WTaN2 (P-6, no. 174), lattice fixed to that of TaTiN2
functional: GGA-PBEsol
DOS within ~0.4 eV of E_F: 0.452 states/eV per atom

Al8Cu3Pt (C222, no. 21), -1.5% biaxial strain parallel to (001)
functional: GGA-PBEsol
DOS within ~0.4 eV of E_F: 0.345 states/eV per atom
E_strained − E_unstrained: 4.640 meV/atom
mean in-plane stress (negative in compression): -3.479 GPa

Y5AsSe3Te3 (P3m1, no. 156), lattice fixed to that of Bi5AsSe3Te3
functional: PBE+D3(BJ)
DOS within ~0.4 eV of E_F: 0.585 states/eV per atom

VO2(B), -3% uniaxial strain parallel to [100]
functional: r²SCAN
DOS within ~0.4 eV of E_F: 0.351 states/eV per atom
spin polarisation in the vicinity of the Fermi level: 99.86 %
maximum local spin moment: 1.203 Bohr magnetons

Si7Ge3Sn4 (R3m, no. 160)
functional: r2SCAN+SOC
remark: doubtful
DOS within ~0.4 eV of E_F: 0.093 states/eV per atom

ReW3O12 (Cm, no. 8), pressure: 5 GPa
functional: r²SCAN
DOS within ~0.4 eV of E_F: 0.116 states/eV per atom

HfZrTa2Te8 (P2/m)
functional: LDA
DOS within ~0.4 eV of E_F: 0.478 states/eV per atom

Mo3RuSi8 (Cmmm, no. 65), lattice fixed to that of RuCo3Si8
functional: PBE+rVV10L
DOS within ~0.4 eV of E_F: 0.554 states/eV per atom

Al5V2 (P4/mbm, no. 127)
functional: GGA-PBEsol
DOS within ~0.4 eV of E_F: 0.599 states/eV per atom

PdS2 (Pbca), -2.4% biaxial strain in the (001) plane
functional: vdW-DF-C09
DOS within ~0.4 eV of E_F: 0.207 states/eV per atom
E_strained − E_unstrained: 4.968 meV/atom
mean in-plane stress (negative in compression): -2.419 GPa

TaW2HfSi4 (Pm, no. 6)
functional: r²SCAN
DOS within ~0.4 eV of E_F: 0.433 states/eV per atom

MnB4 (Pnnm, no. 58), moments aligned ferromagnetically
functional: MS2
DOS within ~0.4 eV of E_F: 0.126 states/eV per atom
spin polarisation in the vicinity of the Fermi level: -18.08 %
maximum local spin moment: 0.623 Bohr magnetons

AlTa3C2 (P6_3/mmc, no. 194), +3.6% (0001) biaxial strain, out-of-plane dimension fixed
functional: GGA-PBEsol
DOS within ~0.4 eV of E_F: 0.310 states/eV per atom
E_strained − E_unstrained: 55.59 meV/atom
mean in-plane stress (negative in compression): 17.07 GPa

V6O7F5 (Amm2), Amm2 order with 43% unlike pairs
functional: WC
DOS within ~0.4 eV of E_F: 0.443 states/eV per atom
spin polarisation in the vicinity of the Fermi level: 91.75 %
maximum local spin moment: 1.583 Bohr magnetons

HfZr2CN2 (C2/m), -0.5% biaxial strain in the (001) plane
functional: GGA-PBE
DOS within ~0.4 eV of E_F: 0.270 states/eV per atom

AlB6N6Sb (Fmm2)
functional: LDA
DOS within ~0.4 eV of E_F: 0.102 states/eV per atom

In6PAs2Sb3 (Cm), -0.5% biaxial strain in the (100) plane
functional: GGA-PBE
DOS within ~0.4 eV of E_F: 0.418 states/eV per atom
E_strained − E_unstrained: 0.485 meV/atom
mean in-plane stress (negative in compression): -0.310 GPa

TiWNb2O8 (Pm, no. 6), -0.8% biaxial strain parallel to (001)
functional: GGA-PBE
DOS within ~0.4 eV of E_F: 0.477 states/eV per atom
mean in-plane stress (negative in compression): -2.174 GPa

RuPtCu2Al8 (C222), -1.5% biaxial strain in the (001) plane
functional: GGA-PBE
DOS within ~0.4 eV of E_F: 0.415 states/eV per atom

Mo3TaS8 (P-6m2, no. 187), -1% biaxial strain parallel to (0001)
functional: r2SCAN+D3(BJ)
DOS within ~0.4 eV of E_F: 0.164 states/eV per atom
E_strained − E_unstrained: 3.269 meV/atom
mean in-plane stress (negative in compression): -2.964 GPa

HfTaV4N6 (P3m1)
functional: LAK
DOS within ~0.4 eV of E_F: 0.687 states/eV per atom

Mo2WTaSe8 (P3m1, no. 156)
functional: GFN1-xTB (tight binding)
remark: doubtful: it relaxed to a cell whose proportions differ from the given one's by over 8%
DOS within ~0.4 eV of E_F: 0.279 states/eV per atom

ordered Ta0.5Nb0.5Co2 (P-6m2, no. 187), AFM, alternating (11-20) planes
functional: GGA-PBEsol
DOS within ~0.4 eV of E_F: 1.440 states/eV per atom
spin polarisation in the vicinity of the Fermi level: -3.47 %
relative energy (reference: run with ferromagnetic initial moments): 0.00 meV per Co atom

InCuO (Cmme)
functional: revTPSS
DOS within ~0.4 eV of E_F: 0.174 states/eV per atom